Relaxed structures from a DFT study of interstitial H at the Sb core of the 30° Shockley partial in GaSb (F-43m)

They can include metastable forms and reference structures, such as a clean host or a free molecule. Learned potentials proposed many of the starting structures, and made any amorphous part.

The defect in the dipole's cell (Ga288HSb288, charge -3), relaxed in r2SCAN:
577
Lattice="23.1983 -21.2788 1.0439 21.9976 21.2788 -0.9209 0 0 17.3492" pbc="T T T"
Sb 13.519 10.178 -0.387
Ga 31.078 11.07 -0.311
Sb 18.606 6.634 -0.19
Sb 26.132 6.625 -0.164
Ga 21.114 7.511 -0.157
Ga 28.625 7.507 -0.224
Sb 21.088 10.167 -0.17
Sb 28.595 10.158 -0.226
Ga 23.593 11.048 -0.166
Ga 16.041 11.054 -0.242
Sb 16.072 13.719 -0.216
Ga 26.095 14.591 -0.161
Sb 23.715 3.084 -0.075
Ga 18.673 3.978 -0.114
Ga 26.204 3.973 -0.106
Sb 23.596 13.704 -0.129
Ga 18.592 14.597 -0.139
Sb 26.122 17.246 -0.077
Ga 23.843 0.431 0.047
Sb 18.656 17.255 -0.048
Ga 21.174 18.153 -0.02
Ga 16.459 0.444 0.063
Sb 14.014 -0.489 0.16
Ga 14.041 -3.149 0.309
Ga 29.067 -3.097 0.257
Sb 34.232 -3.874 0.428
Ga 11.613 -6.825 0.494
Ga 34.213 -6.559 0.536
Sb 11.627 -4.214 0.51
Sb 9.082 -7.58 0.643
Ga 6.613 -3.132 0.782
Ga 36.774 -3.037 0.939
Sb 6.638 -0.459 0.958
Ga 4.202 0.476 1.048
Sb 44.568 -0.459 1.178
Ga 42.1 0.449 1.242
Sb 4.558 3.116 1.294
Sb 36.938 -0.388 1.404
Ga 7.121 3.972 1.377
Sb 7.181 6.637 1.479
Ga 37.314 4.058 1.619
Sb 37.354 6.696 1.657
Ga 9.719 7.495 1.692
Sb 12.37 3.033 1.841
Sb 34.829 3.222 1.821
Ga 32.361 7.565 1.796
Sb 32.345 10.201 1.825
Ga 12.257 11.098 1.756
Sb 14.812 6.628 1.87
Sb 29.887 6.636 1.934
Sb 17.313 10.175 1.939
Sb 10.356 -0.68 2.044
Ga 14.87 3.966 1.971
Ga 29.947 3.981 2
Sb 22.378 6.626 2.019
Ga 17.327 7.515 1.965
Ga 24.877 7.507 2.008
Sb 24.846 10.16 1.998
Ga 27.343 11.042 1.952
Ga 19.826 11.054 1.997
Sb 19.841 13.712 2.032
Sb 27.337 13.691 1.987
Sb 32.52 -0.433 2.118
Sb 19.953 3.09 2.075
Sb 27.465 3.088 2.064
Ga 22.449 3.972 2.083
Ga 22.35 14.597 2.051
Sb 22.398 17.253 2.14
Ga 24.903 18.151 2.118
Sb 25.134 -0.456 2.211
Ga 20.125 0.442 2.235
Ga 27.624 0.434 2.163
Ga 22.757 -17.267 2.341
Sb 17.651 -0.457 2.268
Ga 12.737 0.43 2.279
Sb 20.253 -18.166 2.376
Sb 22.83 -14.611 2.423
Ga 25.343 -13.726 2.435
Ga 22.834 -6.643 2.436
Sb 22.774 -3.989 2.368
Ga 17.765 -3.11 2.39
Ga 25.275 -3.109 2.371
Ga 17.848 -13.708 2.491
Sb 17.854 -11.06 2.518
Sb 25.369 -11.069 2.465
Ga 20.353 -10.178 2.468
Ga 27.886 -10.191 2.518
Sb 20.332 -7.526 2.453
Sb 27.88 -7.531 2.488
Ga 15.327 -6.669 2.529
Sb 15.288 -4.019 2.476
Sb 30.354 -3.978 2.469
Ga 32.863 -3.051 2.527
Ga 12.86 -10.245 2.645
Ga 30.396 -6.638 2.571
Ga 10.347 -3.273 2.626
Sb 32.944 -11.102 2.68
Sb 12.856 -7.614 2.663
Sb 35.48 -7.5 2.738
Ga 34.809 0.708 2.654
Ga 7.832 -6.707 2.833
Sb 7.843 -4.066 2.9
Ga 38.01 -6.652 2.986
Ga 8.073 0.431 3.037
Sb 38.067 -3.991 3.079
Ga 40.612 -3.126 3.177
Sb 3.011 -0.459 3.206
Ga 0.547 0.456 3.276
Sb 40.883 -0.47 3.4
Ga 38.419 0.396 3.504
Sb 8.433 3.052 3.53
Sb 38.534 3.087 3.731
Ga 36.111 7.566 3.847
Ga 11.006 3.87 3.944
Sb 10.996 6.564 3.891
Ga 33.624 4.175 3.982
Sb 33.59 6.782 3.978
Ga 13.513 7.498 4.013
Sb 13.52 10.179 3.951
Ga 31.094 11.057 4.021
Sb 18.605 6.631 4.148
Ga 28.634 7.52 4.11
Sb 28.6 10.169 4.109
Ga 16.04 11.062 4.097
Sb 16.063 13.729 4.126
Sb 16.169 3.086 4.177
Sb 31.208 3.095 4.151
Ga 18.673 3.975 4.226
Ga 26.204 3.97 4.23
Sb 26.142 6.625 4.172
Ga 21.112 7.511 4.181
Sb 21.091 10.168 4.166
Ga 23.595 11.052 4.171
Sb 23.605 13.708 4.206
Ga 18.585 14.599 4.206
Ga 26.108 14.596 4.173
Ga 31.276 0.413 4.298
Sb 23.716 3.086 4.262
Sb 18.642 17.257 4.304
Sb 26.154 17.252 4.252
Ga 21.16 18.153 4.327
Sb 21.393 -0.451 4.405
Sb 28.807 -0.454 4.385
Ga 16.36 0.44 4.403
Ga 23.878 0.435 4.376
Sb 23.988 -18.163 4.501
Ga 26.514 -17.266 4.516
Ga 21.511 -3.103 4.529
Sb 13.89 -0.485 4.501
Ga 19.015 -17.272 4.566
Sb 19.081 -14.614 4.641
Sb 26.593 -14.609 4.605
Ga 21.582 -13.725 4.603
Sb 21.599 -11.068 4.634
Ga 24.107 -10.186 4.632
Sb 24.091 -7.53 4.614
Ga 26.602 -6.652 4.642
Ga 19.077 -6.643 4.625
Sb 19.021 -3.992 4.564
Sb 26.545 -3.997 4.563
Ga 14.026 -3.137 4.639
Ga 29.051 -3.1 4.603
Ga 29.124 -13.74 4.684
Sb 29.159 -11.072 4.698
Ga 16.606 -10.179 4.699
Sb 16.585 -7.532 4.692
Sb 14.119 -11.081 4.798
Ga 31.685 -10.184 4.824
Sb 31.701 -7.505 4.762
Ga 11.579 -6.711 4.815
Sb 11.563 -4.07 4.821
Sb 34.249 -3.879 4.762
Ga 34.22 -6.564 4.87
Sb 9.083 -7.578 4.978
Ga 6.657 -3.125 5.108
H 10.031 -0.654 5.091
Sb 6.815 -0.459 5.232
Ga 34.897 0.701 5.168
Ga 36.814 -3.082 5.255
Ga 4.342 0.457 5.331
Sb 44.504 -0.457 5.557
Ga 42.028 0.447 5.634
Sb 4.582 3.107 5.622
Sb 37.181 -0.46 5.689
Ga 7.145 3.947 5.706
Sb 7.194 6.621 5.806
Ga 37.341 4.063 5.915
Sb 37.363 6.7 5.99
Ga 9.727 7.487 6.027
Sb 34.872 3.2 6.07
Ga 12.256 11.096 6.094
Sb 12.359 3.038 6.195
Sb 14.81 6.629 6.211
Ga 32.354 7.583 6.182
Sb 32.341 10.218 6.187
Ga 14.865 3.967 6.312
Ga 29.938 3.99 6.299
Sb 29.882 6.645 6.273
Ga 17.326 7.514 6.302
Ga 24.878 7.506 6.341
Sb 17.315 10.175 6.274
Sb 24.845 10.159 6.334
Ga 27.342 11.04 6.291
Ga 19.83 11.052 6.333
Sb 27.333 13.688 6.328
Sb 32.743 -0.377 6.397
Sb 19.952 3.091 6.414
Sb 27.458 3.09 6.405
Ga 22.449 3.971 6.422
Sb 22.379 6.625 6.355
Sb 19.85 13.709 6.366
Ga 22.359 14.598 6.385
Ga 24.925 18.157 6.444
Ga 27.576 0.436 6.547
Sb 22.417 17.254 6.469
Sb 17.636 -0.452 6.579
Sb 25.099 -0.458 6.577
Ga 20.116 0.441 6.552
Sb 20.241 -18.167 6.719
Ga 22.75 -17.268 6.684
Sb 22.767 -3.99 6.712
Ga 17.754 -3.104 6.722
Ga 25.268 -3.11 6.713
Ga 12.697 0.44 6.686
Sb 22.826 -14.612 6.764
Ga 17.854 -13.702 6.825
Ga 25.34 -13.723 6.776
Sb 25.371 -11.065 6.802
Ga 20.353 -10.175 6.809
Sb 20.328 -7.523 6.798
Sb 27.891 -7.522 6.823
Ga 22.829 -6.643 6.778
Sb 15.274 -4.005 6.811
Sb 30.379 -3.957 6.799
Ga 32.892 -3.013 6.849
Sb 10.303 -0.671 6.806
Sb 17.855 -11.054 6.859
Ga 27.891 -10.185 6.855
Ga 15.319 -6.655 6.863
Ga 30.409 -6.623 6.903
Sb 32.946 -11.108 7.017
Ga 12.851 -10.209 6.97
Sb 12.837 -7.572 6.97
Sb 35.474 -7.501 7.081
Ga 10.337 -3.292 7.059
Ga 7.825 -6.708 7.17
Ga 38.002 -6.649 7.337
Sb 7.829 -4.072 7.253
Sb 38.048 -3.985 7.446
Ga 40.588 -3.115 7.528
Sb 3.09 -0.455 7.491
Ga 7.998 0.438 7.508
Ga 0.622 0.453 7.572
Sb 40.762 -0.451 7.795
Ga 38.278 0.486 7.941
Sb 8.421 3.059 7.89
Sb 38.507 3.144 8.082
Sb 10.992 6.563 8.233
Ga 36.109 7.57 8.18
Ga 10.999 3.869 8.304
Ga 33.64 4.013 8.292
Sb 33.625 6.67 8.302
Sb 13.521 10.179 8.288
Ga 13.508 7.499 8.353
Sb 28.598 10.167 8.449
Ga 16.043 11.055 8.433
Ga 31.079 11.088 8.362
Ga 31.406 0.483 8.543
Sb 16.167 3.087 8.517
Sb 31.175 3.125 8.476
Sb 18.606 6.635 8.486
Sb 26.133 6.628 8.512
Ga 21.114 7.513 8.519
Ga 28.626 7.515 8.451
Sb 21.091 10.169 8.505
Ga 23.596 11.052 8.509
Sb 16.074 13.72 8.459
Sb 23.603 13.708 8.546
Ga 18.595 14.598 8.536
Ga 26.103 14.6 8.512
Sb 23.712 3.085 8.602
Ga 18.668 3.979 8.563
Ga 26.203 3.975 8.57
Sb 18.662 17.256 8.627
Sb 26.145 17.254 8.593
Sb 28.915 -0.445 8.682
Ga 16.392 0.44 8.74
Ga 23.83 0.432 8.728
Ga 21.183 18.154 8.655
Sb 24.005 -18.164 8.83
Ga 26.529 -17.27 8.845
Sb 21.343 -0.451 8.752
Ga 19.013 -17.268 8.91
Sb 26.602 -14.613 8.936
Ga 21.581 -13.724 8.942
Sb 24.099 -7.527 8.949
Sb 19 -3.986 8.904
Sb 26.557 -3.988 8.895
Ga 21.494 -3.103 8.868
Ga 29.067 -3.096 8.932
Sb 13.933 -0.456 8.869
Sb 19.078 -14.61 8.981
Ga 29.133 -13.748 9.012
Sb 21.604 -11.068 8.97
Sb 29.162 -11.078 9.03
Ga 16.593 -10.178 9.037
Ga 24.111 -10.184 8.969
Sb 16.565 -7.528 9.032
Ga 19.06 -6.639 8.964
Ga 26.611 -6.646 8.976
Ga 14.011 -3.113 8.973
Sb 14.097 -11.062 9.133
Sb 31.696 -7.504 9.1
Sb 34.231 -3.876 9.102
Ga 31.684 -10.184 9.158
Ga 11.598 -6.73 9.164
Ga 34.213 -6.561 9.21
Sb 11.579 -4.11 9.211
Sb 9.085 -7.559 9.317
Ga 6.641 -3.116 9.461
Ga 36.773 -3.039 9.614
Sb 6.746 -0.453 9.669
Ga 4.288 0.455 9.695
Sb 44.586 -0.459 9.859
Ga 42.114 0.447 9.921
Sb 4.571 3.106 9.963
Ga 7.13 3.961 10.05
Sb 36.936 -0.389 10.08
Sb 7.187 6.63 10.149
Ga 37.314 4.058 10.293
Sb 37.354 6.696 10.329
Ga 9.722 7.495 10.364
Ga 12.257 11.099 10.431
Sb 12.355 3.013 10.538
Sb 34.829 3.223 10.495
Sb 14.808 6.625 10.547
Ga 32.361 7.574 10.47
Sb 32.342 10.213 10.499
Sb 10.234 -0.627 10.577
Ga 14.847 3.961 10.649
Sb 29.888 6.641 10.608
Ga 17.322 7.513 10.64
Sb 17.313 10.175 10.615
Ga 27.343 11.047 10.627
Sb 27.466 3.09 10.739
Ga 29.948 3.986 10.674
Sb 22.375 6.625 10.695
Ga 24.875 7.507 10.683
Sb 24.846 10.161 10.673
Ga 19.827 11.054 10.672
Sb 19.845 13.714 10.707
Sb 27.339 13.696 10.662
Ga 22.355 14.601 10.725
Sb 32.521 -0.434 10.791
Ga 27.624 0.436 10.836
Sb 19.944 3.09 10.752
Ga 22.442 3.97 10.76
Sb 22.412 17.257 10.814
Ga 24.921 18.158 10.789
Sb 25.134 -0.455 10.883
Ga 20.081 0.44 10.915
Sb 20.258 -18.168 11.049
Ga 22.762 -17.27 11.014
Sb 22.772 -3.989 11.041
Ga 25.274 -3.108 11.045
Sb 17.592 -0.447 10.957
Ga 12.58 0.384 11.013
Sb 22.834 -14.614 11.097
Ga 25.347 -13.729 11.109
Sb 25.371 -11.071 11.138
Ga 20.352 -10.176 11.141
Sb 20.33 -7.524 11.126
Ga 22.832 -6.642 11.11
Sb 30.355 -3.979 11.142
Ga 17.738 -3.099 11.07
Ga 17.848 -13.706 11.165
Sb 17.854 -11.057 11.19
Ga 27.888 -10.193 11.187
Sb 27.882 -7.532 11.16
Ga 15.307 -6.643 11.208
Ga 30.397 -6.639 11.243
Sb 15.254 -3.992 11.153
Ga 32.863 -3.051 11.201
Ga 12.844 -10.192 11.324
Sb 12.821 -7.548 11.347
Ga 34.808 0.709 11.328
Sb 32.946 -11.102 11.353
Sb 35.48 -7.5 11.413
Ga 10.316 -3.109 11.358
Ga 7.832 -6.696 11.51
Sb 7.858 -4.062 11.582
Ga 38.011 -6.651 11.661
Sb 38.069 -3.99 11.753
Ga 8.194 0.418 11.832
Ga 40.615 -3.126 11.85
Sb 3.074 -0.453 11.872
Ga 0.595 0.45 11.949
Sb 40.885 -0.471 12.073
Ga 38.42 0.395 12.177
Sb 8.415 3.066 12.225
Sb 38.536 3.085 12.402
Ga 36.109 7.572 12.513
Ga 10.977 3.884 12.615
Sb 10.994 6.575 12.569
Sb 13.52 10.181 12.627
Ga 33.625 4.176 12.655
Sb 33.59 6.784 12.65
Ga 13.51 7.501 12.688
Ga 31.095 11.061 12.698
Sb 31.209 3.095 12.824
Sb 18.597 6.627 12.824
Sb 26.142 6.626 12.846
Ga 28.634 7.523 12.784
Sb 21.088 10.165 12.841
Sb 28.6 10.172 12.784
Ga 16.04 11.063 12.772
Ga 23.593 11.051 12.846
Sb 16.064 13.731 12.801
Ga 26.108 14.598 12.849
Sb 16.15 3.082 12.855
Sb 23.716 3.086 12.935
Ga 18.659 3.969 12.903
Ga 26.205 3.971 12.904
Ga 21.106 7.508 12.857
Sb 23.605 13.708 12.881
Ga 18.587 14.601 12.88
Sb 26.153 17.255 12.933
Ga 23.876 0.434 13.044
Ga 31.278 0.413 12.97
Sb 18.645 17.258 12.978
Ga 21.164 18.154 12.998
Sb 21.389 -0.451 13.067
Sb 28.81 -0.455 13.057
Ga 16.288 0.436 13.114
Sb 23.996 -18.165 13.172
Ga 19.018 -17.273 13.238
Ga 26.521 -17.272 13.183
Sb 19.014 -3.99 13.231
Sb 26.547 -3.998 13.234
Ga 21.506 -3.103 13.2
Sb 13.797 -0.478 13.233
Sb 19.084 -14.615 13.312
Sb 26.598 -14.614 13.278
Ga 21.584 -13.727 13.274
Ga 29.126 -13.736 13.349
Sb 21.602 -11.07 13.305
Ga 24.109 -10.187 13.304
Sb 24.093 -7.531 13.285
Ga 26.604 -6.654 13.314
Ga 19.074 -6.641 13.296
Ga 14.001 -3.12 13.336
Ga 29.052 -3.101 13.276
Sb 29.16 -11.069 13.368
Ga 16.604 -10.175 13.369
Sb 16.58 -7.528 13.357
Sb 31.701 -7.503 13.435
Sb 34.25 -3.878 13.435
Sb 14.115 -11.073 13.457
Ga 31.685 -10.181 13.496
Ga 11.552 -6.641 13.523
Ga 34.221 -6.562 13.544
Sb 11.516 -3.984 13.543
Sb 9.078 -7.574 13.656
Ga 6.662 -3.14 13.787
Ga 34.896 0.702 13.841
Ga 36.815 -3.081 13.929
Sb 6.858 -0.477 13.947
Ga 4.381 0.455 14.03
Sb 44.516 -0.456 14.219
Ga 42.037 0.448 14.301
Sb 4.582 3.111 14.298
Sb 37.18 -0.459 14.361
Ga 7.126 3.986 14.371
Sb 7.187 6.647 14.483
Ga 37.342 4.062 14.584
Sb 34.873 3.2 14.743
Sb 37.364 6.698 14.654
Ga 9.724 7.5 14.7
Ga 12.256 11.1 14.769
Sb 12.317 3.017 14.869
Sb 14.797 6.614 14.887
Sb 29.881 6.642 14.947
Ga 32.354 7.578 14.856
Sb 17.31 10.168 14.948
Sb 32.342 10.212 14.861
Ga 14.835 3.945 14.99
Ga 29.938 3.988 14.972
Sb 22.378 6.624 15.029
Ga 17.315 7.505 14.977
Ga 24.877 7.505 15.015
Sb 24.843 10.158 15.008
Ga 19.825 11.047 15.008
Ga 27.341 11.037 14.967
Sb 19.847 13.706 15.04
Sb 27.329 13.685 15.005
Sb 32.743 -0.377 15.071
Sb 19.953 3.089 15.085
Sb 27.459 3.089 15.078
Ga 22.449 3.97 15.095
Ga 22.355 14.596 15.059
Sb 22.41 17.253 15.144
Ga 24.915 18.158 15.119
Sb 17.65 -0.458 15.239
Sb 25.102 -0.46 15.244
Ga 20.127 0.44 15.219
Ga 27.578 0.435 15.217
Sb 20.243 -18.166 15.392
Ga 22.752 -17.269 15.354
Sb 22.828 -14.612 15.436
Ga 25.341 -13.723 15.447
Ga 22.831 -6.645 15.449
Sb 22.77 -3.992 15.38
Ga 17.758 -3.109 15.397
Ga 25.27 -3.111 15.384
Ga 17.856 -13.704 15.495
Sb 17.857 -11.057 15.526
Sb 25.372 -11.065 15.475
Ga 20.355 -10.177 15.479
Ga 27.891 -10.185 15.527
Sb 20.33 -7.525 15.465
Sb 27.891 -7.522 15.497
Ga 15.325 -6.665 15.537
Sb 15.281 -4.017 15.479
Sb 30.379 -3.957 15.473
Ga 32.893 -3.012 15.522
Ga 12.568 0.415 15.451
Ga 12.853 -10.222 15.634
Sb 12.843 -7.587 15.628
Ga 30.41 -6.623 15.577
Sb 32.945 -11.099 15.692
Sb 35.475 -7.498 15.755
Ga 7.824 -6.72 15.849
Ga 10.311 -3.254 15.818
Sb 7.82 -4.084 15.941
Ga 38.003 -6.647 16.011
Sb 38.048 -3.984 16.12
Ga 40.588 -3.114 16.2
Sb 3.077 -0.451 16.165
Ga 0.61 0.456 16.244
Ga 7.921 0.469 16.204
Sb 10.286 -0.668 16.452
Sb 40.761 -0.449 16.462
Ga 38.276 0.488 16.611
Sb 8.382 3.082 16.555
Sb 38.506 3.146 16.754
Ga 36.113 7.555 16.847
Sb 10.984 6.572 16.907
Ga 10.97 3.882 16.965
Ga 33.639 4.009 16.966
Sb 33.626 6.664 16.976
Ga 13.505 7.498 17.026
Ga 31.405 0.48 17.217
Sb 16.174 3.082 17.186
Sb 31.174 3.123 17.15
Sb 21.361 -0.454 17.416
Sb 28.913 -0.447 17.356
Sb 23.999 -18.162 17.506
Ga 26.522 -17.267 17.517
Ga 21.505 -3.106 17.539
Ga 19.013 -17.267 17.583
Sb 26.598 -14.609 17.611
Ga 21.58 -13.724 17.614
Sb 21.603 -11.068 17.643
Ga 24.111 -10.184 17.642
Sb 24.099 -7.527 17.623
Ga 19.07 -6.647 17.635
Sb 19.015 -3.995 17.571
Sb 26.556 -3.989 17.569
Sb 19.077 -14.61 17.653
Ga 29.127 -13.737 17.69
Sb 29.159 -11.07 17.709
Ga 16.599 -10.19 17.707
Sb 16.577 -7.542 17.699
Ga 26.611 -6.647 17.65
Sb 14.105 -11.081 17.793
Ga 31.683 -10.18 17.835
Sb 31.695 -7.501 17.776
